Computed values

PET-OMat-S (machine-learned potential) predicts that intermetallic CoAuSn2 [P-3m1, No. 164] (remark: without LO-TO splitting) has a highest optical phonon frequency at Γ of 209 cm⁻¹.
RS-DDH predicts that C6H9TlF3NO [P21/c, No. 14] has a computed Eg of 6.28 eV.